Calculated properties

Rb2CrF5 (space group P4/mmm), S_{F} (2-fold site), 1 in 20 by r²SCAN+rVV10 -> net μ_spin per cell 1 μ_B, maximum local spin moment 2.508 μ_B